DFT results

compound & space group & case & theory & DOS near EF (about ±0.4 eV) [states/eV per atom] \\
\hline
Y2BiO2 & #139 & Hf substituting for Y, 10% Hf substitution & LDA & 0.137 \\
PdTl2 & #140 & Cd substituting for Pd, substitution level 1/8 & PBEsol & 0.431 \\
Y3AlN & #221 & Si substituting for Al, substitution level 1/8 & r2SCAN & 0.407 \\
NiBi2(110) surface & #205 & 6.9 Å thick & r2SCAN & 0.493 \\
Ta3Nb2Au & #123 & - & r2SCAN+SOC & 0.935 \\
Ca2Ir3Si & #166 & - & rev-vdW-DF2 & 0.676 \\
Y2PdAs2 & #186 & Ni substituting for Pd, substitution level 1/8 & PBEsol & 0.235 \\
Sc2Ni5Cu5 & #47 & - & r2SCAN & 0.691 \\
YIn7 & #225 & neutral In on the Y site, 32-atom supercell & HISS & 0.419 \\
AgAu2InSb2 & P-4m2 & Pb substituting for Ag, 1 in 4 & r2SCAN & 0.344 \\
Pd6Sb2P & #157 & neutral Pd vacancy (11-fold site), 27-atom supercell & r2SCAN & 0.481 \\
TiHfTaSe6 & #1 & - & r2SCAN+D3(BJ)-ATM & 0.387 \\